1. Rb2NaHoF6 [I4/m, no. 87]: r2SCAN with HSE06 band edges (remark: only lower bounds) Fermi-level limit for hole doping measured upward from the top of the valence band 0.93 eV, n-type pinning energy below the conduction band minimum 0.44 eV
2. ordered inverse spinel Zn2SnO4 [P4_122, no. 91], (001) surface, top layer a half-occupied layer of Zn, then ZnSnO4: DFT (r2SCAN) filled surface-state position with respect to the VB maximum 0.45 eV, mean in-plane tensile surface stress 0.7 N/m
3. Mg3TeO6 [R3], Mg vacancy, site 3a at 0 0 0.49, in the growth that favours it most: r2SCAN with HSE06 band edges defect formation energy E^f for a mid-gap Fermi level 3.03 eV
4. LaAuO3 [Pbcm, no. 57], (110) surface, top layer 2 O, then La: DFT (r2SCAN) Δz of surface O (positive away from the slab center) 0.04 Å
5. YSbS3 [P2_1/m, no. 11], tin dopant on an antimony site (SnSb): r2SCAN+rVV10 with HSE06 band edges number of unpaired electrons per defect of charge +1 0.00, number of unpaired electrons per defect of charge 0 1, number of unpaired electrons per defect of charge -1 0.00
6. MoTe2 [Cmce, no. 64]: hybrid DFT (HSE06) calculated band gap of the monolayer 1.51 eV
7. FeI2 [C2/m], (11-1) surface, ending in I over Fe, from the bulk band edges: r2SCAN+U+rVV10 conduction band minimum below the vacuum level 4.1 eV
8. Zn2TeSe [Cm, no. 8], nickel dopant on a zinc site (NiZn), 2a (0.24, 0, 0.75): r2SCAN+rVV10 with HSE06 band edges zero-phonon line for hole capture in charge state -1 1.21 eV, reorganisation energy λ for hole capture by a centre of charge -1 0.13 eV, photoluminescence peak energy for radiative recombination of a valence-band hole with the defect in charge state -1 1.08 eV, emission FWHM at room temperature for hole capture in charge state -1 0.19 eV